Computed values

ZnSnAsP [I212121]
functional: HSE06 with spin-orbit coupling
calculated band gap: 1.1 eV

orthorhombic antiperovskite Ca3GeO [Pnma]
functional: G0W0@r²SCAN, before the exciton
calculated band gap by G0W0, before the exciton: 0.94 eV